First-principles data

C9H15N3O [P-1, triclinic] by r2SCAN+rVV10 => B/G ratio 2.05, longitudinal speed of sound 3.95 km/s, shear wave velocity 2.15 km/s, average sound velocity 2.40 km/s, Debye temperature θD 357 K, minimum phonon thermal conductivity 1.1 W m-1 K-1
matlockite-type europium(III) oxychloride by r2SCAN meta-GGA => B/G ratio 1.99, longitudinal speed of sound 4.39 km/s, shear wave velocity 2.40 km/s, average sound velocity 2.68 km/s, Debye temperature θD 306 K, minimum phonon thermal conductivity 0.75 W m-1 K-1
Ca2Rh3Ge [R-3m] by r2SCAN meta-GGA (remark: metallic, and in good metals electrons carry most of the heat) => B/G ratio 2.38, longitudinal speed of sound 5.17 km/s, shear wave velocity 2.68 km/s, average sound velocity 3.00 km/s, Debye temperature θD 343 K, minimum phonon thermal conductivity 0.87 W m-1 K-1
CsNaTe [P4/nmm, tetragonal] by r2SCAN+rVV10 => B/G ratio 2.35, longitudinal speed of sound 2.63 km/s, shear wave velocity 1.37 km/s, average sound velocity 1.53 km/s, Debye temperature θD 134 K, minimum phonon thermal conductivity 0.26 W m-1 K-1
FeNiAs [Pm] by r2SCAN meta-GGA (remark: metallic, and in good metals electrons carry most of the heat) => B/G ratio 2.67, longitudinal speed of sound 5.07 km/s, shear wave velocity 2.54 km/s, average sound velocity 2.84 km/s, Debye temperature θD 361 K, minimum phonon thermal conductivity 1.0 W m-1 K-1
SrPtAgAl5 [Imm2, orthorhombic] by r2SCAN meta-GGA (remark: metallic, and in good metals electrons carry most of the heat) => B/G ratio 1.64, longitudinal speed of sound 5.23 km/s, shear wave velocity 3.03 km/s, average sound velocity 3.37 km/s, Debye temperature θD 374 K, minimum phonon thermal conductivity 0.87 W m-1 K-1
La3Au4Si2 [C2/m, monoclinic] by r2SCAN meta-GGA (remark: metallic, and in good metals electrons carry most of the heat) => B/G ratio 2.43, longitudinal speed of sound 3.78 km/s, shear wave velocity 1.95 km/s, average sound velocity 2.18 km/s, Debye temperature θD 226 K, minimum phonon thermal conductivity 0.52 W m-1 K-1
RbHSeO4 (rubidium hydrogen selenate) [P1, triclinic] by r2SCAN meta-GGA => B/G ratio 1.93, longitudinal speed of sound 3.15 km/s, shear wave velocity 1.74 km/s, average sound velocity 1.94 km/s, Debye temperature θD 229 K, minimum phonon thermal conductivity 0.58 W m-1 K-1
Cu6OF11 [P1] by r2SCAN meta-GGA => B/G ratio 2.71, longitudinal speed of sound 5.33 km/s, shear wave velocity 2.65 km/s, average sound velocity 2.97 km/s, Debye temperature θD 396 K, minimum phonon thermal conductivity 1.2 W m-1 K-1
Na3AlH6 (trisodium hexahydroaluminate) [P21/c, monoclinic] by r2SCAN meta-GGA => B/G ratio 1.50, longitudinal speed of sound 6.42 km/s, shear wave velocity 3.81 km/s, average sound velocity 4.22 km/s, Debye temperature θD 562 K, minimum phonon thermal conductivity 1.6 W m-1 K-1
Ca7Mg3 [C2/m] by r2SCAN meta-GGA (remark: metallic, and in good metals electrons carry most of the heat) => B/G ratio 2.05, longitudinal speed of sound 4.63 km/s, shear wave velocity 2.51 km/s, average sound velocity 2.80 km/s, Debye temperature θD 253 K, minimum phonon thermal conductivity 0.49 W m-1 K-1
YMg2Sn [P4/mmm, tetragonal] by r2SCAN meta-GGA (remark: metallic, and in good metals electrons carry most of the heat) => B/G ratio 1.27, longitudinal speed of sound 5.08 km/s, shear wave velocity 3.15 km/s, average sound velocity 3.47 km/s, Debye temperature θD 359 K, minimum phonon thermal conductivity 0.76 W m-1 K-1